Computed values

Formula; Space group; Case; Functional; Result; measured
Ca3SnSe4 (1 1 0); P4/mmm; film 14.7 angstroms in thickness; r2SCAN; ionization potential 3.85 eV; -
rubidium hexafluorobismuthate; R-3; neutral interstitial O atom, 24-atom supercell, referenced to the pure elements; r2SCAN+D3(BJ); defect formation energy 2.35 eV; -
magnesium sesquicarbide; C2/m; Au-for-Mg substitution, 1 of 16 replaced; PBEsol; substitution energy 3.11 eV; -
rhombohedral arsenic(III) telluride; -; -; MVS; hole mass (harmonic mean over directions) 0.149 m_e; As2Te3 (monoclinic, P21/c): hole mass 0.5 m_e (density-of-states)
TiAg2Cu3Al4; Cm; neutral Ag vacancy (11-fold site), 30-atom cell; PBEsol; "mean outward shift of the defect site's first shell of neighbours -0.185 Å; largest shift of a host atom 0.827 Å"; -
La4PtSeTe2; Imma; -; HSE06; calculated band gap 0.00 eV; -
V5CAs3; P63/mcm; Mo-for-vanadium substitution (8-fold site), 1 of 20 replaced; BEEF-vdW; density of states within about 0.4 eV of the Fermi level 0.897 states/eV per atom; -
ordered PtS0.5SeTe0.5; P21; -; r2SCAN+rVV10; "lattice constant a 5.686 Å; lattice constant b 8.542 Å; lattice constant c 5.877 Å; density 8.235 g/cm³; mean distance to the nearest neighbour 2.385 Å; β of the conventional cell 90.79 °"; -